According to r2SCAN meta-GGA, MgGe<sub>2</sub>O<sub>5</sub>(100) surface (#55) has an E<sub>surf</sub> of 1.09 J m⁻².